Within one-shot HSE06 on r2SCAN+rVV10 orbitals and geometries, a free-standing (001) slab of polar orthorhombic (Pca21) Hf0.5Zr0.5O2 with 2 cation layers (P ∥ c, alternating Hf/Zr planes, 2 H2O(ads) per face and 1 H⁺ moved (P+ face → P− face) per 26 Å²) (remark: this method missed its lab check; sensitive to the arrangement of H; the k-mesh can miss a band edge) is found to have an ionization energy (IE) from the bulk VBM at the face with positive polarization charge of 6.82 eV and an IE from the bulk valence band edge (P⁻ face) of 6.99 eV. a free-standing (100) slab of polar orthorhombic (Pca21) HfO2 with 7 cation layers (without surface passivation, polar axis along [001]) was studied in r2SCAN+rVV10 (remark: not checked against measurements; the k-mesh can miss a band edge), where its energy from the valence band maximum to the vacuum level (average of both surfaces) equals 7.67 eV, its depth of the conduction band minimum below the vacuum level, averaged over both faces equals 3.38 eV and its calculated VBM–CBM gap (counting any surface states) equals 4.29 eV. Within one-shot HSE06 on r2SCAN+rVV10 orbitals and geometries, a free-standing (011) slab of polar orthorhombic (Pca21) ZrO2 with 16 cation layers (polar axis along c, clean surfaces, labeled by the as-cut polarization) (remark: not checked against measurements; the film left that phase as it relaxed, and what it became depends on the search; the k-mesh can miss a band edge) is found to have an ionization energy at the positive polar face of 6.93 eV, an ionisation energy I of the surface with negative bound charge of 6.93 eV, an electron affinity of the positive polar surface of 1.61 eV, an EA of the negatively polarized surface of 1.61 eV and a calculated VBM–CBM gap (counting any surface states) of 5.32 eV.